## β-Si3N4(0001) with 6.0 surface NH2 and 6.0 surface NH species per square nanometre, reaction N-AlMeCl* + NH3 → N-AlCl(NH2)* + CH4 (co-reactant's ligand exchange; following N-H* + AlMe2Cl → N-AlMeCl* + CH4; the grafted Al is bonded to one N and two NH2 of the surface), 1.50 nm² cell
r²SCAN+rVV10 results
remark: not checked against measurements
reactant adsorption energy (negative if bound): -0.39 eV
overall reaction energy, from separated reactants to separated products: -1.02 eV
pre-desorption reaction energy, from separated reactants to adsorbed products: -1.19 eV
desorption energy of the volatile product: 0.17 eV

## ZrO2:Sr (Pca2₁, 3.12% cation-site substitution, 1.56% of O sites vacant for charge balance), (001) film at -1% biaxial strain, one quasi-random Zr31SrO63 cell
r2SCAN results
remark: not checked against measurements
mean static relative permittivity at constant strain: 25.0
ε⊥ (static, normal to the film plane, fixed strain): 27.8
direction-averaged optical permittivity: 4.98
εa at fixed strain (static, long axis): 21.4
clamped static relative permittivity along b: 25.7
clamped static relative permittivity along the polar axis c: 27.8

## CH3OH* on Mo(110)
detailed balance with unit sticking on r²SCAN+rVV10//rev-vdW-DF2 results
remark: the same calculation in rev-vdW-DF2 missed its lab check on binding energies
log₁₀ of the desorption rate coefficient in s⁻¹ at 200 °C: 6.4
log₁₀ of the desorption rate coefficient in s⁻¹ at 300 °C: 8.0
log₁₀ of the desorption rate coefficient in s⁻¹ at 400 °C: 9.1

## Al(111) surface carrying 3.6 adsorbed bromine atoms per nm², with no termination before adsorption, reaction 1/2 Br2(g) → Br(surface), 0.83 nm² cell
r²SCAN+rVV10 results
remark: this method missed its lab check
cumulative average reaction energy up to this coverage, starting from zero: -1.85 eV
coverage-averaged reaction energy, 1.2 nm⁻² → this coverage: -1.83 eV

## IrH(CO)* → IrH* + CO* on Ir(111)
r²SCAN+rVV10//rev-vdW-DF2 results
remark: this method puts whole depositions too far uphill
surface reaction energy ΔE, each adsorbate in its own cell: 0.18 eV

## AlN in P63mc, I2 stacking fault on (0001)
LDA on r²SCAN geometries results
fault energy per unit area: 202 mJ/m²

## In-Ga-Zn oxide (amorphous, 1:3:2 metal atomic ratio), O atom (bonded to 1 Ga and 2 Zn at 1.80 to 1.97 Å), defect-free, quenched sample 2
r2SCAN results
remark: such values missed their lab check; a learned potential made the glass; the sign means little, as η is near 1
¹⁷O C_Q: -4.23 MHz
asymmetry ηQ of the quadrupole coupling tensor: 0.91

## pristine (0001) facet of Co, ordered monolayer of the amine C12H27N (R-NH2 → RNH2*, R = dodecyl)
rev-vdW-DF2 results
remark: not checked against measurements; a small difference, which magnifies errors
ΔE_rxn per additional molecule for a coverage change from 3.81 to 4.76 nm⁻² (exothermic if negative): -1.6 eV
ΔE_rxn per additional molecule for a coverage change from 4.76 to 5.44 nm⁻² (exothermic if negative): -1.1 eV

## HfO2 in Pca21, No. 29, Cu at an interstitial site
HSE06 results
remark: a lower state may be missing; the carriers may be the host's own; less sure for a partly filled d or f shell; a charge may not be stable; the host's gap may be too narrow; this method missed its lab check
transition level ε(+3/+2) measured from the VBM: 0.31 eV
transition level ε(+3/+2) measured down from the CBM: 5.77 eV

## perovskite BaTiO3 with 7 Zr for Ti in 8 formula units, one quasi-random cell, stress-free, space group P1, pseudocubic axes a ≤ b ≤ c
PBEsol on r²SCAN+rVV10 geometries results
remark: this method missed its lab check; its symmetry isn't settled
high-frequency dielectric constant along a: 5.09
ε∞ (E ∥ b): 5.09
high-frequency relative permittivity parallel to the c axis: 5.09

## amorphous InGaZnO4, Ga atom (bonded to 4 O; to 5 O without the defect; 2.88 Å from the defect) at an O vacancy (charge +2; the missing O was bonded to 1 In, 2 Ga and 1 Zn; nearest metals In at 2.3 Å, Zn at 2.3 Å, Ga at 2.4 Å, Ga at 2.7 Å and Ga at 2.9 Å)
r2SCAN results
remark: such values missed their lab check; a learned potential made the glass; includes a lasting rearrangement of the glass
⁷¹Ga NMR quadrupolar coupling parameter C_Q: 29.1 MHz
asymmetry ηQ of the quadrupole coupling tensor: 0.40

## amorphous SiO2 with 4.1 OH/nm², band of the Hf-Cl stretch of Cl bonded to Hf (one mode per cell) at the reacting site before the step O-H* + (O)2HfCl2* → (O)3HfCl* + HCl (earlier: HfCl4 binds at O-H and loses Cl as HCl, then the grafted group loses Cl as HCl to another O-H), 1.5 nm² cell
PBEsol results
remark: not checked against measurements; one small patch, and a learned potential made the glass; less sure, as it couples to atoms that were held; rough, from few k-points
sum of the two in-plane components of the infrared intensity per cell: 7.6 km/mol

## an isolated pair of neutral S and Mo atoms, lowest electronic state found, head-on collision, by centre-of-mass energy
scalar-relativistic PBE0 results
remark: not checked against measurements
apsis of the collision at 1 eV: 1.669 Å
apsis of the collision at 3 eV: 1.608 Å
apsis of the collision at 10 eV: 1.469 Å
apsis of the collision at 30 eV: 1.278 Å
apsis of the collision at 100 eV: 1.020 Å
apsis of the collision at 300 eV: 0.784 Å

## OH-covered Cu2O(100) (5.6 bridging OH per nm²), a model for native Cu oxide, reaction O-H* + Ru(PhEt)(Et-chd) → O-Ru(Et-chd)(PhEt·H)* (Ru(PhEt)(Et-chd) = (1-ethyl-1,4-cyclohexadiene)(ethylbenzene)ruthenium), 1.43 nm² cell, gas at 10 Pa
transition-state theory on HSE06-D3(BJ)//r²SCAN+rVV10 results
remark: r2SCAN+rVV10 missed its lab check on sticking probabilities; a lower path may exist; crowded by its periodic images; with estimated vibrations
log10 of the surface reaction rate constant relative to the adsorbed state, k in s⁻¹, T = 250 °C: -5.9

## gaseous Ru(CO)4(CNMe)⁻, doublet, in loosely held pieces, anion of: tetracarbonyl(methyl isocyanide)ruthenium
ωB97X-D3(BJ) results
zero point energy (ZPE): 2.120 eV

## Y substituting for Hf at the 180° domain wall on (010) in ferroelectric orthorhombic (Pca2_1) HfO2, with the tetragonal pattern kept and the polar layers in register, at -1% biaxial strain across the polar axis, charge -1, defect at (0, 0, 0) of the non-polar parent's cell, one defect per 53 Å² of wall, wall moving with oxygen staying in its cation tetrahedron
HSE06 on r²SCAN+rVV10 geometries results
remark: not checked against measurements
DW migration barrier, defect-free, same wall area: 0.193 eV